First-principles data

Calculations on PF₃ on the bare copper (111) surface (coverage 1.14 per nm², intact) with vdW-DF2 (remark: the same calculation in r2SCAN+rVV10 missed its lab check) yield an Ead (negative values indicate attraction to the surface) of -0.25 eV. Calculations on Ge(100)-(2×1) with one SH and one H on each dimer (SH all on the same side of the row) and adsorbed TiCl₄ (coverage 0.78 per nm², intact) with r²SCAN+rVV10 (remark: not checked against measurements) yield an Ead (negative values indicate attraction to the surface) of -0.49 eV. Calculations on tricarbonyl(1,3-cyclohexadiene)ruthenium adsorbed on bare Cu2O(111) (coverage 0.81 per nm², intact) with rev-vdW-DF2//r²SCAN+rVV10 (remark: not checked against measurements; a bond of the surface opens) yield an Ead (negative values indicate attraction to the surface) of -1.30 eV. Calculations on SiMe3(NHSiMe3) adsorbed on Si(111), with one H on each top Si atom (coverage 0.87 per nm², intact) with r²SCAN+rVV10 (remark: not checked against measurements) yield an Ead (negative values indicate attraction to the surface) of -0.39 eV. Calculations on Ta(NtBu)(NEt2)3 adsorbed on bare C54-TiSi2(001) (coverage 0.64 per nm², intact) with r²SCAN+rVV10 (remark: not checked against measurements; partly dissociated, with a bond stretched by over 18%; the thin slab distorts; the surface is metastable, as it has a lower form; at best metastable, as a reacted form is lower in r2SCAN+rVV10; a bond of the surface opens) yield an Ead (negative values indicate attraction to the surface) of -2.60 eV. Calculations on 1,5-cyclooctadiene adsorbed on α-cristobalite SiO2(101) with 4.9 single silanols per nm² (coverage 0.61 per nm², intact) with RPBE-D3//r²SCAN+rVV10 (remark: the same calculation in r2SCAN+rVV10 missed its lab check) yield an Ead (negative values indicate attraction to the surface) of -0.70 eV. With HSE06-D3//r²SCAN+rVV10, we obtain for SiMeCl3 adsorbed on hydroxylated monoclinic HfO2(-111), with 2.3 terminal OH and 2.3 bridging OH per nm² (coverage 0.76 per nm², intact) (remark: not checked against measurements; at best metastable, as a reacted form is lower in r2SCAN+rVV10) an Ead (negative values indicate attraction to the surface) of -1.50 eV. With rev-vdW-DF2, we obtain for AlCl adsorbed on Al/Ni-terminated NiAl(110) (remark: this method missed its lab check) an adsorption energy, with more negative values meaning stronger binding of -2.33 eV and a formation energy with Al(s), HCl(g) and H₂(g) as reference states of -1.94 eV. With r²SCAN+rVV10//rev-vdW-DF2, we obtain for CoCl₂ adsorbate on CoSi₂(111), Si-terminated (remark: the same calculation in rev-vdW-DF2 missed its lab check) an adsorption energy, with more negative values meaning stronger binding of -2.99 eV and a formation energy with Co(s), HCl(g) and H₂(g) as reference states of -2.08 eV. Calculations on atomic H adsorbed on bare 4H-SiC(11-20) (coverage 0.93 per nm²) with rev-vdW-DF2//r²SCAN+rVV10 (remark: the same calculation in r2SCAN+rVV10 missed its lab check) yield an Ead (negative values indicate attraction to the surface) of -3.28 eV and an adsorption energy using one-half the total energy of free H₂ as the zero of -0.85 eV. Calculations on SiO adsorbed on Si-precovered Mo(110) with 16.9 Si atoms per nm² (1.12 nm² cell) with r²SCAN+rVV10//rev-vdW-DF2 (remark: the same calculation in rev-vdW-DF2 missed its lab check on clean surfaces) yield an adsorption energy, with more negative values meaning stronger binding of -2.23 eV and a ΔE_ads relative to the clean surface (positive = weaker adsorption) of 1.56 eV. Calculations on H2S adsorbed on fluorinated monoclinic ZrO2(001), with 7.5 bridging F per nm² (coverage 0.93 per nm², intact) with HSE06-D3//r²SCAN+rVV10 (remark: not checked against measurements) yield an Ead (negative values indicate attraction to the surface) of -0.90 eV. With rev-vdW-DF2, we obtain for CO* on NiSi(010) (Ni/Si termination, cell with b < a < c) (remark: this method missed its lab check) an adsorption energy, with more negative values meaning stronger binding of -1.24 eV and a formation energy relative to CH₄(g), H₂O(g) and H₂(g) of 1.52 eV. With optB88-vdW//rev-vdW-DF2, we obtain for ScCp2Cl adsorbed on Al/Sc-terminated Al3Sc(111) (remark: the same calculation in rev-vdW-DF2 missed its lab check) an adsorption energy, with more negative values meaning stronger binding of -1.51 eV and a formation energy w.r.t. Sc(s) + CH₄(g) + HCl(g) + H₂(g) of 5.96 eV. Calculations on GaMe3 adsorbed on β-Si3N4(0001) with 6.0 F and 6.0 NH per nm² (coverage 0.67 per nm², intact) with HSE06-D3//r²SCAN+rVV10 (remark: not checked against measurements) yield an Ead (negative values indicate attraction to the surface) of -0.59 eV. With rev-vdW-DF2//r²SCAN+rVV10, we obtain for adsorbed HBr on the Si₀.₅Ge₀.₅(100)-2×1 surface with singly Cl-terminated dimers (one Cl per dimer atom) (coverage 0.82 per nm², intact) (remark: not checked against measurements; one random arrangement of the alloy) an Ead (negative values indicate attraction to the surface) of -0.14 eV. With RPBE-D3//r²SCAN+rVV10, we obtain for CH4 adsorbed on bare GaAs(110) (coverage 0.74 per nm², intact) (remark: the same calculation in r2SCAN+rVV10 missed its lab check) an Ead (negative values indicate attraction to the surface) of -0.16 eV. Calculations on the C₂H₆ adsorbate on an ε-TaN(101̄1) slab with N termination with r²SCAN+rVV10//rev-vdW-DF2 (remark: the same calculation in rev-vdW-DF2 missed its lab check) yield an adsorption energy, with more negative values meaning stronger binding of -0.69 eV and a ΔEf [CH₄(g)/H₂(g) reference] of 0.11 eV. With RPA@PBEsol//r²SCAN+rVV10, we obtain for GaMe3 adsorbed on bare anatase TiO2(101) (coverage 0.86 per nm², intact) (remark: not checked against measurements) an Ead (negative values indicate attraction to the surface) of -0.86 eV. With vdW-DF2, we obtain for Mo(NMe2)4 adsorbed on TiN(111), with a full layer of NH in the places of the next N (coverage 1.08 per nm², intact) (remark: not checked against measurements; an idealized termination) an Ead (negative values indicate attraction to the surface) of -0.67 eV. Calculations on SiH4 adsorbed on Si-terminated Mo3Si(110) with rev-vdW-DF2 (remark: this method missed its lab check) yield an adsorption energy, with more negative values meaning stronger binding of -1.39 eV. With RPBE//rev-vdW-DF2, we obtain for CH3CH2CH2CH3 adsorbed on Rh(211) (remark: the same calculation in rev-vdW-DF2 missed its lab check) an adsorption energy, with more negative values meaning stronger binding of 0.30 eV and a ΔEf [CH₄(g)/H₂(g) reference] of 2.68 eV. Calculations on C6H6 adsorbed on Ru/Si-terminated CsCl-type RuSi(110) with rev-vdW-DF2 (remark: this method missed its lab check) yield an adsorption energy, with more negative values meaning stronger binding of -0.74 eV and a ΔEf [CH₄(g)/H₂(g) reference] of 5.62 eV. With RPBE-D3//r²SCAN+rVV10, we obtain for adsorbed RuO₄ on a hydroxylated wurtzite ZnO(101̄0) slab with 3.0 terminal OH, 3.0 bridging OH and 3.0 H₂O per square nanometre (coverage 0.75 per nm², intact) (remark: not checked against measurements) an Ead (negative values indicate attraction to the surface) of -0.59 eV. Calculations on CH₂CO on the (0001) surface of cobalt with r²SCAN+rVV10//rev-vdW-DF2 (remark: the same calculation in rev-vdW-DF2 missed its lab check) yield an adsorption energy, with more negative values meaning stronger binding of -1.46 eV and a formation energy relative to CH₄(g), H₂O(g) and H₂(g) of 2.83 eV. Calculations on HCl adsorbed on bare tetragonal SrTiO₃(001) with TiO₂ termination (coverage 0.83 per nm², intact) with r²SCAN+rVV10 (remark: not checked against measurements; the real surface's reconstruction is left out; at best metastable, as a reacted form is lower in r2SCAN+rVV10) yield an Ead (negative values indicate attraction to the surface) of -0.20 eV. With RPBE//rev-vdW-DF2, we obtain for RhH(PF3)4 adsorbed on Al/Rh-terminated RhAl(110) precovered with 1.7 CH3CH(CH2)CH3 per nm² (1.77 nm² cell) (remark: the same calculation in rev-vdW-DF2 missed its lab check on clean surfaces) an adsorption energy, with more negative values meaning stronger binding of 0.36 eV and a ΔE_ads relative to the clean surface (positive = weaker adsorption) of 0.02 eV. With r²SCAN+rVV10, we obtain for GaCl₃ adsorbed on the bare a-InGaZnO₄ surface (a = amorphous) (coverage 0.86 per nm², intact) (remark: not checked against measurements; partly dissociated, with a bond stretched by over 18%; one small patch, and a learned potential made the glass; counts from the monomer, though the vapour can be largely dimers) an Ead (negative values indicate attraction to the surface) of -3.21 eV. With r²SCAN+rVV10, we obtain for TiCl₄ adsorbate on bixbyite In₂O₃(111) bearing 3.4 bridging F per nm² from fluorination (coverage 0.56 per nm², intact) (remark: not checked against measurements; a bond of the surface opens) an Ead (negative values indicate attraction to the surface) of -2.18 eV. Calculations on adsorbed CH₃NH₂ on the Mo–Si-terminated t-MoSi₂(110) surface (t = tetragonal) with r²SCAN+rVV10//rev-vdW-DF2 (remark: the same calculation in rev-vdW-DF2 missed its lab check) yield an adsorption energy, with more negative values meaning stronger binding of -1.43 eV and a formation energy relative to CH₄(g), NH₃(g) and H₂(g) of -0.28 eV. Calculations on atomic F coadsorbed with 5.9 preadsorbed I atoms per nm² on Ru(0001) (1.02 nm² cell) with RPBE//rev-vdW-DF2 (remark: the same calculation in rev-vdW-DF2 missed its lab check on clean surfaces) yield an adsorption energy, with more negative values meaning stronger binding of -3.76 eV and a ΔE_ads relative to the clean surface (positive = weaker adsorption) of -0.02 eV. Calculations on Al2Cl6 adsorbed on hydroxylated α-Al2O3(0001), with 15.3 bridging OH per nm² (coverage 0.73 per nm², intact) with r²SCAN+rVV10 (remark: not checked against measurements; partly dissociated, with a bond stretched by over 18%) yield an Ead (negative values indicate attraction to the surface) of -3.24 eV.